Calculated properties

According to EAM (force field), CoNi (P4/mmm, no. 123) (-0.75% biaxial strain in the (001) plane) has a strain energy per atom of 1.162 meV atom⁻¹ and an average in-plane normal stress (+ tensile, − compressive) of -2.225 GPa.